{"compound": "double perovskite Ca2MgWO6", "system": "self-trapped hole polaron", "method": "r²SCAN", "polaron binding energy [eV]": 0.85, "level energy relative to the VBM (E − E_VBM) [eV]": 2.23, "structural distortion energy ΔE_dist [eV]": 1.38, "barrier height for site-to-site hopping [eV]": 0.36}